We ran rev-vdW-DF2 on TiCpCl3 adsorbed on Si-terminated C54-TiSi2(111) precovered with 8.8 Si per nm² (A = 1.36 nm²) (remark: this method missed its lab check on clean surfaces) and found that its adsorption energy E_ads (negative = bound) is -0.59 eV and its ΔΔE_ads vs. clean surface (positive = weaker binding) is 0.01 eV. We ran RPBE on r2SCAN geometries on Ni on the Nb site in niobium disilicide (NbSi2) in P6_222 (element-rich limits at μ_i = μ_i(pure element) or where a vacancy formation energy reaches zero, other compounds neglected) (remark: not checked against measurements) and found that its defect formation energy of dissolved Ni, Nb-rich chemical potentials, bulk Ni reference is 2.25 eV and its defect formation energy of dissolved Ni, Si-rich chemical potentials, bulk Ni reference is 0.67 eV. We ran DD-r2SCAN on a C-on-Si antisite complexed with N on the C site in zinc-blende silicon carbide (ground-state structure at each charge state q) (remark: not checked against measurements) and found that its (+/0) charge transition level above the VBM is 1.82 eV, its rate of change with pressure of E_T − E_V for the (+1/0) level is 8 meV/GPa and its pressure dependence of the (+1/0) level depth below E_C, d(E_C − E_T)/dP is -10 meV/GPa. When vanadium on the Sb site in stibnite antimony trisulfide (Wyckoff 4c, CN = 5 (S), d_avg = 2.70 Å) is calculated with DFT-HSE06 (remark: this method missed its lab check on levels), the emission bandwidth at 300 K for hole capture by a center of charge -1 is 0.36 eV. When solid Fe(C20H28) (C20H28 has SMILES CC(C)(C)C([c-]1cccc1)C([c-]1cccc1)C(C)(C)C) (Pbca molecular crystal, 8 f.u. per primitive cell) is calculated with r2SCAN+rVV10//rev-vdW-DF2 (remark: the same calculation in rev-vdW-DF2 missed its lab check on differences between like compounds), the static-lattice sublimation energy is 130.0 kJ mol⁻¹ and the latent heat of sublimation at 298 K, estimated by subtracting 2RT from the static energy is 125.0 kJ mol⁻¹. We ran r2SCAN+rVV10//rev-vdW-DF2 on the reaction Al(Me-amd)Cl* → AlCl* + Me-amd* on Al-terminated NiAl(100) (Me-amd: N,N'-dimethylacetamidinate) (remark: this method puts whole depositions too far uphill) and found that its energy of reaction with all species adsorbed separately is 0.01 eV. We ran DFT-r2SCAN on an O atom (bonded to 2 In and 2 Zn; 2.65 Å from the defect) at an O vacancy with one H 2.7 Å away (charge -1; as H on metal; the missing O was bonded to 1 In and 2 Zn; the metals nearest to the vacant site are Zn at 1.2 Å, Zn at 1.8 Å, In at 2.3 Å, Ga at 2.9 Å and Ga at 2.9 Å) in InGaZnO4 with an amorphous structure (remark: such values missed their lab check; a learned potential made the glass; metals trap two of the electrons, and in HSE06 such forms are almost never as stable as charge +1) and found that its electric quadrupole coupling constant C_Q of the O-17 nucleus is 3.56 MHz and its EFG asymmetry parameter η is 0.15. When rocksalt-structured ZnO with substitutional Co at a cation fraction of 8.33% (no applied stress, one SQS realization with cell contents Zn44Co4O48) is calculated with r2SCAN+rVV10, the average effective coordination number of Zn is 6.0, the average bond length l_av of Zn is 2.126 angstrom, the average effective coordination number of Co is 6.0, the average bond length l_av of Co is 2.125 angstrom, the average effective coordination number of O is 6.0 and the average bond length l_av of O is 2.126 angstrom. When a RuAl(110)/Pca2_1-Hf0.5Zr0.5O2(001)/RuAl(110) heterostructure under short-circuit boundary conditions (8 cation planes thick, ordered alloy, CsCl-type RuAl strained to fit the film, abrupt single-domain model, polarization counted from cubic fluorite, with 1/2 N added for each outermost cation at its top interface, polarized away from the top interface, at the interface that the polarization points away from) is calculated with r2SCAN+rVV10 (remark: not checked against measurements), the surface density of contacts between the film's N and the electrode's Ru is 7.6 per nm², the min. contact length (film N to electrode Ru) is 2.02 angstrom, the mean interfacial bond length between film N and electrode Ru is 2.18 angstrom, the surface density of contacts between the film's O and the electrode's Ru is 10.1 per nm², the min. contact length (film O to electrode Ru) is 2.08 angstrom and the mean interfacial bond length between film O and electrode Ru is 2.27 angstrom. When Au diffusing interstitially in ditungsten nitride (W2N) in I4_1/amd is calculated with DFT-r2SCAN, the Bader charge of Au in the lowest-energy configuration is -0.97 e, the local magnetic moment on Au in the most stable configuration is 0 μB, the defect-induced volume change upon relaxation, lowest-energy state is 26.7 Å^3, the shortest Au-W distance in the lowest-energy state is 2.41 angstrom and the shortest Au-N distance in the lowest-energy state is 2.86 angstrom. When AlAs (F-43m) with Cd on 6.25% of the Al sites (1.4×10²¹ cm⁻³) (periodic array of neutral dopants, at the undoped r2SCAN lattice, no spin-orbit coupling) is calculated with TASK on r2SCAN geometries (remark: not checked against measurements), the impurity scattering potential for holes (rms matrix element times cell volume) at q = 0.78 Å⁻¹ and 0.18 eV from the valence band edge is 120 eV Å³. We ran PBE0-D3(BJ)//ωB97X-D3(BJ) on gaseous Zr(GeH3)Cl3 (name: trichloro(germyl)zirconium) (remark: not checked against measurements) and found that its IP_ad (cation rearranges during geometry optimization) is 8.73 eV.